Simulation summary

Calculations on interstitial Co in zinc-blende GaAs (F-43m) (charge +1, spin 1, about Td symmetry, nucleus: As with 4 Ga at 2.47 to 2.49 Å and 1 Co at 2.83 Å, 2.83 Å from the atom with the most spin, mean of 6 alike) with r²SCAN on HSE06 geometries (remark: the isotropic part lacks core polarization; in a test radical the isotropic part was over 25% off the all-electron value) yield a ⁷⁵As isotropic hyperfine coupling constant a_iso of 38.8 MHz and a ⁷⁵As dipolar hyperfine coupling A_dip (A∥ = A_iso + 2A_dip) of 2.85 MHz.